As measured, Sb2Te3 (trigonal, R-3m) has a formation enthalpy of -57 kJ/mol.
Task: estimate the DFT-LDA result for Sb2Te3 in I41md (remark: doubtful: it includes the strain energy of another functional's geometry).
Answer: heat of formation 0.1 eV atom⁻¹

Task: estimate the r²SCAN result for Cu2RuW in I4/mmm, tetragonal.
Answer: atomic volume 13 Å³/atom

Task: estimate the BEEF-vdW result for ZnCdRb2As2 in P-6m2, hexagonal (remark: without LO-TO splitting).
Answer: ω_max(Γ) 193 cm^-1

Task: estimate the r²SCAN result for PdTa3 in Pm-3n, cubic (remark: without LO-TO splitting).
Answer: ω_max(Γ) 252 cm^-1